Calculations on Fe4GaS8 (space group F-43m) (double counting: fixed, bands: pbesol, kelvin: 600) with PBEsol+DMFT at 600 K with a fixed double counting, paramagnetic yield a DMFT gap in the paramagnetic phase of 0.0 eV, a mass renormalisation factor within DMFT of 1.34, a coefficient of the T-linear electronic heat capacity per formula unit in DMFT of 31.2 mJ/(mol K²), a largest screened local moment along one axis from paramagnetic DMFT of 0.26 μB and a largest equal-time local moment along one axis in DMFT of 1.68 μB. With r2SCAN+DMFT at 600 K with a fixed double counting, paramagnetic, we obtain for cubic Al3Co4Mn (space group No. 229) (double counting: fixed, kelvin: 600) a DMFT gap in the paramagnetic phase of 0.0 eV, a largest screened local moment along one axis from paramagnetic DMFT of 3.16 μB and a largest equal-time local moment along one axis in DMFT of 3.40 μB. With r2SCAN+DMFT at 600 K with a fixed double counting, paramagnetic, we obtain for trigonal Mn3NbZnZr (space group No. 164) (double counting: fixed, bands: r2scan, kelvin: 600) a DMFT gap in the paramagnetic phase of 0.0 eV, a largest screened local moment along one axis from paramagnetic DMFT of 0.86 μB and a largest equal-time local moment along one axis in DMFT of 2.28 μB. Calculations on monoclinic AlNi6Zn5 (space group No. 10) with PBEsol+DMFT at 600 K with a fixed double counting, paramagnetic yield a DMFT gap in the paramagnetic phase of 0.0 eV, a mass renormalisation factor within DMFT of 1.30, a coefficient of the T-linear electronic heat capacity per formula unit in DMFT of 12.6 mJ/(mol K²), a largest equal-time local moment along one axis in DMFT of 0.92 μB and a largest screened local moment along one axis from paramagnetic DMFT of 0.00 μB. With PBEsol+DMFT at 600 K with a fixed double counting, paramagnetic, we obtain for tetragonal CoGeLa (space group No. 129) (double counting: fixed, bands: pbesol, kelvin: 600) a DMFT gap in the paramagnetic phase of 0.0 eV, a mass renormalisation factor within DMFT of 2.10, a coefficient of the T-linear electronic heat capacity per formula unit in DMFT of 20.4 mJ/(mol K²), a largest screened local moment along one axis from paramagnetic DMFT of 0.60 μB and a largest equal-time local moment along one axis in DMFT of 1.53 μB. With r2SCAN+DMFT at 600 K with a fixed double counting, paramagnetic, we obtain for trigonal Fe2Rh3Sn3Ti3 (space group No. 156) (double counting: fixed, bands: r2scan, kelvin: 600) a DMFT gap in the paramagnetic phase of 0.0 eV, a largest screened local moment along one axis from paramagnetic DMFT of 0.91 μB and a largest equal-time local moment along one axis in DMFT of 1.83 μB. Calculations on trigonal Al2Cr3Ti (space group No. 164) (double counting: fixed, bands: r2scan, kelvin: 600) with r2SCAN+DMFT at 600 K with a fixed double counting, paramagnetic yield a DMFT gap in the paramagnetic phase of 0.0 eV, a long-time local moment from DMFT of 2.33 μB and an instantaneous on-site magnetic moment m_inst (DMFT) of 2.93 μB. With r2SCAN+DMFT at 600 K with a fixed double counting, paramagnetic, we obtain for 1T-CrS2 (double counting: fixed, bands: r2scan, kelvin: 600) a DMFT gap in the paramagnetic phase of 0.0 eV, a largest screened local moment along one axis from paramagnetic DMFT of 2.29 μB and a largest equal-time local moment along one axis in DMFT of 2.79 μB.